When the (100) surface of GaAlN2 [Pna21] (8.2 Å film) is calculated with LAK, the IP is 5.89 eV.